DFT results

Calculations on the gas-phase dissociative ionization e⁻ + Sn(iPr)(NMe2)2 → Sn(iPr)(NMe2) + NMe2⁺ + 2 e⁻ with PBE0-D3(BJ)//ωB97X-D3(BJ) (remark: not checked against measurements; a ground state's spin is unsure; the ion is taken intact, though it has a lower isomer) yield a reaction threshold energy from thermochemistry at 0 K of 9.78 eV.

Calculations on the gas-phase DEA reaction TiOF2 + e⁻ → TiF2 + O⁻ with r2SCAN-D4//ωB97X-D3(BJ) (remark: not checked against measurements) yield a reaction threshold energy from thermochemistry at 0 K of 5.47 eV.

Calculations on the gas-phase dissociative ionization e⁻ + GeCl3(OiPr) → GeCl2(OiPr)⁺ + Cl + 2 e⁻ with PBE0-D3(BJ)//ωB97X-D3(BJ) (remark: not checked against measurements) yield a reaction threshold energy from thermochemistry at 0 K of 11.65 eV.

Calculations on the gas-phase dissociative electron attachment e⁻ + InMe2(OH) → InMe(OH) + CH3⁻ with B2GP-PLYP-D3(BJ)//ωB97X-D3(BJ) (remark: not checked against measurements) yield a reaction threshold energy from thermochemistry at 0 K of 2.61 eV.

Calculations on the gas-phase dissociative ionization e⁻ + Si(NEt2) → Si + NEt2⁺ (rearranged) + 2 e⁻ with ωB97M-V//ωB97X-D3(BJ) (remark: not checked against measurements) yield a reaction threshold energy from thermochemistry at 0 K of 8.97 eV.

With B2GP-PLYP-D3(BJ)//ωB97X-D3(BJ), we obtain for the gas-phase dissociative electron attachment e⁻ + GaH3(PMe3) → GaH2(PMe3) + H⁻ (remark: not checked against measurements) a reaction threshold energy from thermochemistry at 0 K of 2.87 eV.

Calculations on the gas-phase DEA reaction MnBr2 + e⁻ → MnBr + Br⁻ with CCSD(T)//ωB97X-D3(BJ) (remark: not checked against measurements) yield a reaction threshold energy from thermochemistry at 0 K of 0.64 eV.

With B2GP-PLYP-D3(BJ)//ωB97X-D3(BJ), we obtain for the gas-phase dissociative ionization e⁻ + Ga(EtCp)Me → GaMe⁺ + EtCp + 2 e⁻ (remark: not checked against measurements) a reaction threshold energy from thermochemistry at 0 K of 9.07 eV.

With CCSD(T)//ωB97X-D3(BJ), we obtain for the gas-phase DEA reaction (CF3)2CHOH + e⁻ → CF3CH(CF2)OH + F⁻ (parent molecule: hexafluoroisopropanol) (remark: not checked against measurements) a reaction threshold energy from thermochemistry at 0 K of 2.00 eV.

With B2GP-PLYP-D3(BJ)//ωB97X-D3(BJ), we obtain for the gas-phase dissociative ionization e⁻ + InCl2(NEtMe) → InCl2 + NEtMe⁺ (rearranged) + 2 e⁻ (remark: not checked against measurements) a reaction threshold energy from thermochemistry at 0 K of 7.58 eV.

With B2GP-PLYP-D3(BJ)//ωB97X-D3(BJ), we obtain for the gas-phase ion-pair formation e⁻ + SnMe(NH2) → SnMe⁺ + NH2⁻ + e⁻ (remark: not checked against measurements) a reaction threshold energy from thermochemistry at 0 K of 9.31 eV.

Calculations on the gas-phase ion-pair formation e⁻ + Hf(NH2)(NMe2) → Hf(NH2)⁺ + NMe2⁻ + e⁻ with CCSD(T)//ωB97X-D3(BJ) (remark: not checked against measurements) yield a reaction threshold energy from thermochemistry at 0 K of 9.85 eV.

Calculations on SiClI2⁻ formation by electron attachment to gas-phase SiCl2I2 with loss of a neutral chlorine atom with B2GP-PLYP-D3(BJ)//ωB97X-D3(BJ) (remark: not checked against measurements) yield a reaction threshold energy from thermochemistry at 0 K of 1.24 eV.

With ωB97M-V//ωB97X-D3(BJ), we obtain for the gas-phase dissociative ionization e⁻ + SeHPh → SePh⁺ + H + 2 e⁻ (remark: not checked against measurements) a reaction threshold energy from thermochemistry at 0 K of 11.25 eV.

Calculations on the gas-phase ion-pair formation e⁻ + GeMe2F → GeMeF⁺ + CH3⁻ + e⁻ with B2GP-PLYP-D3(BJ)//ωB97X-D3(BJ) (remark: not checked against measurements) yield a reaction threshold energy from thermochemistry at 0 K of 10.66 eV.

With B2GP-PLYP-D3(BJ)//ωB97X-D3(BJ), we obtain for the gas-phase ion-pair formation e⁻ + SiCpH2 → SiCpH⁺ + H⁻ + e⁻ (remark: not checked against measurements) a reaction threshold energy from thermochemistry at 0 K of 9.07 eV.

Calculations on the gas-phase dissociative ionization e⁻ + SiH3Ph → SiH2Ph⁺ + H + 2 e⁻ with ωB97M-V//ωB97X-D3(BJ) (remark: not checked against measurements) yield a reaction threshold energy from thermochemistry at 0 K of 10.53 eV.

With PBE0-D3(BJ)//ωB97X-D3(BJ), we obtain for the gas-phase dissociative electron attachment e⁻ + ZrHCl3 → ZrCl3⁻ + H (remark: not checked against measurements; a ground state's spin is unsure) a reaction threshold energy from thermochemistry at 0 K of 1.51 eV.

Calculations on the gas-phase dissociative electron attachment e⁻ + InMe(NEt2) → In(NEt2)⁻ + CH3 with ωB97M-V//ωB97X-D3(BJ) (remark: not checked against measurements) yield a reaction threshold energy from thermochemistry at 0 K of 0.73 eV.

With ωB97M-V//ωB97X-D3(BJ), we obtain for electron-impact cracking of SiH2(OH2) gas to SiH2⁺ + H2O + 2e⁻ (remark: not checked against measurements) a reaction threshold energy from thermochemistry at 0 K of 9.63 eV.

With PBE0-D3(BJ)//ωB97X-D3(BJ), we obtain for the gas-phase dissociative ionization e⁻ + SnCpCl3 → SnCpCl2 + Cl⁺ + 2 e⁻ (remark: not checked against measurements) a reaction threshold energy from thermochemistry at 0 K of 16.50 eV.

Calculations on electron attachment to an isolated Ge(OH)4 molecule with dissociation into neutral Ge(OH)3 and the OH⁻ anion with r2SCAN-D4//ωB97X-D3(BJ) (remark: not checked against measurements) yield a reaction threshold energy from thermochemistry at 0 K of 2.63 eV.

With r2SCAN-D4//ωB97X-D3(BJ), we obtain for the gas-phase DEA reaction Zr(O)H2 + e⁻ → Zr(O)H + H⁻ (remark: not checked against measurements) a reaction threshold energy from thermochemistry at 0 K of 2.17 eV.

Calculations on the gas-phase dissociative electron attachment e⁻ + InMe(dmp) → In(dmp) + CH3⁻ (dmp: 3-dimethylaminopropyl) with B2GP-PLYP-D3(BJ)//ωB97X-D3(BJ) (remark: not checked against measurements) yield a reaction threshold energy from thermochemistry at 0 K of 1.20 eV.

Calculations on the gas-phase dissociative ionization e⁻ + NH2OH → H2NO + H⁺ + 2 e⁻ (parent molecule: hydroxylamine) with PBE0-D3(BJ)//ωB97X-D3(BJ) yield a reaction threshold energy from thermochemistry at 0 K of 16.59 eV.

Calculations on the gas-phase dissociative electron attachment e⁻ + GeMe3(OCH2CF3) → GeMe3 + OCH2CF3⁻ with r2SCAN-D4//ωB97X-D3(BJ) (remark: not checked against measurements) yield a reaction threshold energy from thermochemistry at 0 K of 1.57 eV.

Calculations on the gas-phase ion-pair formation e⁻ + CuCl(CNMe) → Cu(CNMe)⁺ + Cl⁻ + e⁻ (CNMe: methyl isocyanide) with CCSD(T)//ωB97X-D3(BJ) (remark: not checked against measurements) yield a reaction threshold energy from thermochemistry at 0 K of 7.21 eV.

Calculations on dissociative electron capture by gaseous TaCl4(OH) to form the TaCl4⁻ anion and neutral OH with r2SCAN-D4//ωB97X-D3(BJ) (remark: not checked against measurements; a ground state's spin is unsure) yield a reaction threshold energy from thermochemistry at 0 K of 2.71 eV.

With CCSD(T)//ωB97X-D3(BJ), we obtain for the gas-phase dissociative electron attachment e⁻ + B(CF3) → B⁻ + CF3 (remark: not checked against measurements) a reaction threshold energy from thermochemistry at 0 K of 3.12 eV.

Calculations on electron-impact cracking of As(SH)3 gas to As(SH)2⁺ + SH + 2e⁻ with PBE0-D3(BJ)//ωB97X-D3(BJ) (remark: not checked against measurements) yield a reaction threshold energy from thermochemistry at 0 K of 9.88 eV.

Calculations on the gas-phase electron-impact dissociative ionization e + HfH3(SH) → HfH2(SH)⁺ + H + 2e with CCSD(T)//ωB97X-D3(BJ) (remark: not checked against measurements) yield a reaction threshold energy from thermochemistry at 0 K of 10.49 eV.

With B2GP-PLYP-D3(BJ)//ωB97X-D3(BJ), we obtain for the gas-phase dissociative electron attachment e⁻ + GeCl2(py) → GeCl(py)⁻ + Cl (py: pyridine) (remark: not checked against measurements) a reaction threshold energy from thermochemistry at 0 K of 3.24 eV.